DFT results

compound	symmetry	theory	result
La2OSeF2	R-3m, rhombohedral	r²SCAN	minimum lanthanum–oxygen bond distance d_min 2.37 Å; minimum lanthanum–fluorine bond distance d_min 2.41 Å; minimum lanthanum–selenium bond distance d_min 3.15 Å
α-cadmium(II) chromate	-	r²SCAN	minimum chromium–oxygen bond distance d_min 1.61 Å; minimum cadmium–oxygen bond distance d_min 2.26 Å